Task: estimate the DFT (PBEsol) result for an ultrathin sheet of Al4InGaSe6 (aluminum indium gallium selenide).
Answer: calculated band gap 2.0 eV

Task: estimate the PET-OMAD-S (machine-learned potential) result for P on the Si site in beta-silicon carbide (1 in 16).
Answer: substitution energy 0.6 eV

Q: What does DFT (PBEsol) give for Ta substituting for Hf in HfVO4 (Cmmm) (1 in 4) (remark: doubtful)?
A: The substitution energy is 1.3 eV.

Task: estimate the DFT (PBE) result for L10 NiPt.
Answer: volume 13 Å³/atom

Task: estimate the DFT-LDA result for MoSi2-type FeAl2(100) (8.9 Å film) (remark: doubtful).
Answer: surface energy 2.9 J/m2

Task: estimate the DFT (PBEsol) result for hexagonal intermetallic BaMg4Y (P-6m2).
Answer: volume 29 Å³/atom

Q: What does HSE06@PBE give for trigonal Pb3SeTe2(10-10) (P-3m1) (15.8 Å film)?
A: The ionization potential is 4.9 eV.

Task: estimate the DFT-LDA result for a neutral Ge self-interstitial in trigonal Sc2Ge2Te5 (P-3m1) (36-atom cell, from the pure elements) (remark: doubtful: it includes the strain energy of another functional's geometry).
Answer: formation energy 0.8 eV

Q: What does r2SCAN meta-GGA give for the (11-20) surface of trigonal InGaAlAs3 (indium gallium aluminum arsenide) (P3m1) (4.2 Å film)?
A: The mean distance to the nearest neighbour is 2.430 Å, the distance between the film's outermost nuclei is 2.831 Å and the shortest distance between two atoms is 2.390 Å.

Task: estimate the PW91 result for trigonal Ga2PSb(11-20) (P3m1) (4.1 Å film) (remark: doubtful: it includes the strain energy of another functional's geometry).
Answer: surface energy 0.3 J/m2

Q: What does DFT-LDA give for Al5BP6 (P31m)?
A: The calculated band gap is 1.2 eV.

Q: What does r2SCAN meta-GGA give for the (010) surface of Ni3Sn3Bi (Cm) (6.1 Å film)?
A: The mean distance to the nearest neighbour is 2.556 Å, the distance between the film's outermost nuclei is 4.522 Å and the shortest distance between two atoms is 2.489 Å.

Q: What does DFT (PBE) give for the (100) surface of α-PbO2-type GeO2 (Pbcn) (8.7 Å film) (remark: doubtful: it includes the strain energy of another functional's geometry)?
A: The surface energy is 1.5 J/m2.

Task: estimate the SevenNet-0 (machine-learned potential) result for a neutral Cs monovacancy in rhombohedral cesium oxide (R-3m) (36-atom cell, O-rich).
Answer: formation energy 0.2 eV

Task: estimate the r2SCAN meta-GGA result for Cd on the Au site in monoclinic intermetallic AuCu3Sn4 (C2/m) (1 in 4) (remark: doubtful: it includes the strain energy of another functional's geometry).
Answer: substitution energy 1.0 eV

Task: estimate the DFT (PBE) result for an ultrathin sheet of Al3Ga5Te2Se2S4.
Answer: formation energy -0.6 eV/atom

Q: What does r2SCAN meta-GGA give for an ultrathin sheet of Ge2SeS (remark: doubtful: it includes the strain energy of another functional's geometry)?
A: The energy of mixing from GeSe and GeS as such sheets is 2.600 meV/atom.

Task: estimate the DFT-LDA result for hexagonal titanium monosulfide(11-20) (P-6m2) (11.2 Å film).
Answer: surface energy 2.2 J/m2

Task: estimate the DFT (PBEsol) result for cubic intermetallic W3Au (Fm-3m).
Answer: volume 16 Å³/atom

Task: estimate the DFT (PBEsol) result for tetragonal intermetallic LaCu2Sn2(100) (P4/nmm) (4.5 Å film).
Answer: work function 4.1 eV

Task: estimate the r2SCAN meta-GGA result for a neutral Si-on-Ge antisite in gamma-Ge2SiN4 (28-atom cell).
Answer: mean outward shift of the defect site's first shell of neighbours -0.064 Å and largest shift of a host atom 0.073 Å

Q: What does DFT (PBE) give for tetragonal intermetallic TiTaRu2(110) (P4/mmm) (8.7 Å film) (remark: doubtful)?
A: The density of states within about 0.2 eV of the Fermi level is 0.714 states/eV per atom.

Q: What does MACE-MPA-0 (machine-learned potential) give for Zr2Nb3C2N3 (Cm)?
A: The formation energy is -1.0 eV/atom.

Q: What does r2SCAN meta-GGA give for the (110) surface of CoPtNi (I4mm) (3.7 Å film) (remark: doubtful: it includes the strain energy of another functional's geometry)?
A: The surface energy is 2.2 J/m2.